formula & symmetry & case & theory & remark & result \\
\hline
Ti$_3$PtS$_8$ & R-3m & - & r2SCAN+D3(BJ) & - & unit-cell parameter a 6.791 Å; lattice constant c 17.61 Å; crystallographic density D$_x$ 4.217 g/cm3; ⟨d$_{NN}$⟩ 2.407 Å; shortest Pt nearest-neighbour distance 2.406 Å; longest Pt bond length in the first coordination shell 2.406 Å \\
FeMnSb2O8 & Cmmm & - & PBEsol & - & average DOS within approximately ±0.4 eV of the Fermi level 0.311 states/eV per atom; spin polarisation of the electronic states near the Fermi level -45.05 %; largest on-site spin moment 3.770 μ_B \\
HfGeSi2O8 & P3 & - & r2SCAN+rVV10 & doubtful: it includes the strain energy of another functional's geometry & formation energy per atom -2.8 eV per atom \\
HfV3SiC2 & Cmcm & - & PBEsol & - & average DOS within approximately ±0.4 eV of the Fermi level 0.601 states/eV per atom; Hill shear modulus 105.9 GPa; VRH Young's modulus 273.8 GPa; polycrystalline Poisson's ratio ν (Hill average) 0.293; v$_L$ (polycrystal) 6.844 km s⁻¹; transverse elastic wave velocity in the polycrystal 3.705 km s⁻¹ \\
ScTiP$_2$ & P4/mmm & - & PET-OMAD-S (machine-learned potential) & - & lowest q = 0 optical phonon frequency ν$_{opt}$ (minus sign if imaginary) 142.5 cm-1 \\
Co5PtCu & I4mm & +0.75% shear strain between [110] and [001] & PBEsol & - & net spin moment 1.2 μB/atom \\
C4H9N7 & P21/m & - & rVV10 & - & formation energy per atom 0.0 eV per atom \\
KPbBr$_3$ & R-3c & - & MACE-MPA-0 (machine-learned potential) & - & formation energy per atom -1.4 eV per atom \\